First-principles data

r²SCAN predicts that NbNi6Sn (P4/mmm) has a lowest optical-branch frequency at the BZ center (negative for an imaginary mode) of 122.8 1/cm.
r2SCAN-L predicts that HfVAl (P4/nmm) (on the lattice of HfVGa) has a density of states within about 0.2 eV of the Fermi energy of 0.864 states/eV per atom.